{"compound": "NiAs-type AlAs", "method": "r2SCAN-L", "DOS near EF (about ±0.4 eV) [states/eV per atom]": 0.209}
{"compound": "K2PtAs2 (100) surface", "space_group": "#63", "system": "6.3 Å film", "method": "DFT-PBEsol", "surface energy per unit area [J/m²]": 0.20}
{"compound": "Zr3S2Te4", "space_group": "#156", "system": "Nb on the Zr site (site 2 of 3), 1 in 12", "method": "r2SCAN+D3(BJ)", "remark": "doubtful", "DOS near EF (about ±0.4 eV) [states/eV per atom]": 0.306}
{"compound": "BaMgAg2In (100) surface", "space_group": "#119", "system": "6.8 Å film", "method": "DFT-HSE06", "remark": "doubtful", "DOS near EF (about ±0.2 eV) [states/eV per atom]": 0.360}
{"compound": "t-ZrO2", "system": "Mn on the Zr site, 1 in 8", "experimental value": "undoped ZrO2 (tetragonal, P42/nmc): band gap = 5.8 eV", "method": "DFT-PBEsol", "calculated largest Eg near the Fermi energy [eV]": 1.676, "calculated gap between the highest occupied and lowest unoccupied levels [eV]": 1.676}
{"compound": "Zr3SnTe8", "space_group": "P63mc", "system": "neutral Te interstitial, 24-atom cell, from the pure elements", "method": "DFT-r2SCAN", "E_f [eV]": 0.26}
{"compound": "WMo2S6", "space_group": "Cm", "system": "neutral S vacancy (site 2 of 4), 36-atom cell, from the pure elements", "method": "PET-OMat-S (machine-learned potential)", "remark": "doubtful: it includes the strain energy of another functional's geometry", "E_f [eV]": 2.76}
{"compound": "FeNi5Pt", "space_group": "#44", "method": "DFT-PBEsol", "magnetic moment per atom [μB per atom]": 0.87}
{"compound": "In5Al (100) surface", "space_group": "#65", "system": "10.1 Å film", "method": "DFT-HSE06", "remark": "doubtful: it includes the strain energy of another functional's geometry", "surface energy per unit area [J/m²]": 0.33}
{"compound": "Li2PbF6", "space_group": "P-31m", "system": "(11-20) surface, 5.0 Å film", "method": "DFT (LDA)", "remark": "doubtful: it includes the strain energy of another functional's geometry", "surface energy per unit area [J/m²]": 0.65}
{"compound": "W3MoS6Te2", "space_group": "#187", "system": "neutral Mo antisite on the W site (next to 6 Te), 36-atom cell", "method": "DFT (LDA)", "calculated gap between the highest occupied and lowest unoccupied levels [eV]": 0.058}
{"compound": "GeSi4 (001) surface", "space_group": "#141", "system": "20.5 Å film, hydrogen-capped", "method": "DFT-HSE06", "valence band maximum below the vacuum level [eV]": 5.09}